formula	space group	case	functional	remark	result
amorphous oxide of In and Ga in the atomic ratio 1:5	-	Ga atom (neighbours O at 1.89, 1.90 and 1.92 Å; H at 1.54 Å; nearest metal Ga at 3.10 Å; 1.54 Å from the defect) at interstitial H (charge -1; as H on metal; nearest metals Ga at 1.5 Å, In at 2.5 Å, Ga at 2.8 Å, Ga at 2.9 Å and Ga at 3.2 Å)	HSE06 ΔSCF on r2SCAN geometries	not checked against measurements; a learned potential made the glass; usually not the lowest form at this charge; without the cell's charged background, about 0.2 eV higher per unit of positive charge	ΔBE(Ga 2p) relative to the Ga mean in the defect-free film -0.14 eV
α-Al2O3	R-3c	C on Al's site next to Mg on Al's site, charge +2, spin 1, about C1 symmetry, nucleus: Mg with 6 O at 1.94 to 2.25 Å, part of the defect, 1.97 Å from the atom with the most spin	DD-PBE0 on HSE06 geometries	the isotropic part lacks core polarization	isotropic part of the ²⁵Mg hyperfine tensor 1.28 MHz; ²⁵Mg axial hyperfine parameter b (A∥ = a + 2b) -0.18 MHz